{"compound": "cation-codoped polar orthorhombic HfO2 containing Ba (6.25% of cation sites) and Nb (12.5% of cation sites)", "system": "stress-free, one Hf26Nb4Ba2O64 SQS, monodomain, 1 = long axis, 3 = polarization direction with fluorite as the nonpolar reference", "method": "r2SCAN+rVV10", "remark": "not checked against measurements", "piezoelectric constant d33 [pm/V]": -1.3, "piezoelectric constant d31 [pm/V]": -5.1, "piezoelectric constant d32 [pm/V]": -3.8, "piezoelectric constant d15 [pm/V]": -4.6, "piezoelectric constant d24 [pm/V]": 6.2, "piezoelectric constant d33,f of a clamped film (along c) [pm/V]": -4.07}
{"compound": "polar orthorhombic (Pca21) ZrO2 with Ca on 6.25% of the cation sites and Nb on 12.5% of the cation sites", "system": "stress-free, one quasi-random Zr26Nb4Ca2O64 cell, single domain, axis 1 the long one and 3 along the polarization as counted from fluorite", "method": "PBEsol", "remark": "not checked against measurements", "piezoelectric constant d33 [pm/V]": -1.4, "piezoelectric constant d31 [pm/V]": -3.7, "piezoelectric constant d32 [pm/V]": -3.2, "piezoelectric constant d15 [pm/V]": -2.3, "piezoelectric constant d24 [pm/V]": 14.9, "piezoelectric constant d33,f of a clamped film (along c) [pm/V]": -3.62}
{"compound": "HfO2:S in the polar Pca21 orthorhombic phase, 3.12% anion-site substitution", "system": "at zero stress, Hf32O62S2 supercell without domain walls, tensor axes: 1 long axis, 3 along P (P = 0 in fluorite)", "method": "LDA", "remark": "not checked against measurements", "piezoelectric constant d33 [pm/V]": -3.4, "piezoelectric constant d31 [pm/V]": -0.7, "piezoelectric constant d32 [pm/V]": -2.0, "piezoelectric constant d15 [pm/V]": -1.4, "piezoelectric constant d24 [pm/V]": 8.4, "piezoelectric constant d33,f of a clamped film (along c) [pm/V]": -4.37}
{"compound": "cation-codoped polar orthorhombic Hf0.5Zr0.5O2 containing Y (12.5% of cation sites) and Mo (6.25% of cation sites)", "system": "stress-free, one Hf13Zr13Y4Mo2O64 SQS, monodomain, 1 = long axis, 3 = polarization direction with fluorite as the nonpolar reference", "method": "r2SCAN+rVV10", "remark": "not checked against measurements", "piezoelectric constant d33 [pm/V]": -3.2, "piezoelectric constant d31 [pm/V]": -5.0, "piezoelectric constant d32 [pm/V]": -2.3, "piezoelectric constant d15 [pm/V]": -4.1, "piezoelectric constant d24 [pm/V]": 8.4, "piezoelectric constant d33,f of a clamped film (along c) [pm/V]": -5.28}
{"compound": "polar orthorhombic (Pca21) Hf0.5Zr0.5O2 with Mg on 6.25% of the cation sites and W on 6.25% of the cation sites", "system": "stress-free, one quasi-random Hf14Zr14Mg2W2O64 cell, single domain, axis 1 the long one and 3 along the polarization as counted from fluorite", "method": "r²SCAN", "remark": "not checked against measurements", "piezoelectric constant d33 [pm/V]": -2.1, "piezoelectric constant d31 [pm/V]": -7.4, "piezoelectric constant d32 [pm/V]": -1.7, "piezoelectric constant d15 [pm/V]": -5.7, "piezoelectric constant d24 [pm/V]": 7.7, "piezoelectric constant d33,f of a clamped film (along c) [pm/V]": -4.25}